Calculated properties

Task: estimate the r²SCAN+rVV10 result for monoclinic Rb<sub>3</sub>La<sub>2</sub>YTe<sub>6</sub> (C2/m).
Answer: theoretical energy band gap 1.84 eV

Q: What does HSE06 give for monoclinic Co<sub>2</sub>HfTe<sub>3</sub> (P2<sub>1</sub>/m)?
A: The theoretical energy band gap is 0.00 eV.

Q: What does r2SCAN give for orthorhombic Pb<sub>2</sub>OSe (Pnma)?
A: The theoretical energy band gap is 1.40 eV.

Q: What does HSE06 give for orthorhombic Ni<sub>2</sub>Ge (Pnma)?
A: The theoretical energy band gap is 0.00 eV.

Q: What does HSE06 give for Fe<sub>3</sub>B<sub>7</sub>O<sub>13</sub>F boracite?
A: The theoretical energy band gap is 4.12 eV.

Q: What does HSE06 give for hexagonal Na<sub>2</sub>S (P6<sub>3</sub>/mmc)?
A: The theoretical energy band gap is 2.75 eV.

Q: What does HSE06 give for YScZr2N4 (Imma)?
A: The theoretical energy band gap is 0.00 eV.

Q: What does HSE06 give for tetragonal PtVO<sub>4</sub> (I4<sub>1</sub>md)?
A: The theoretical energy band gap is 2.08 eV.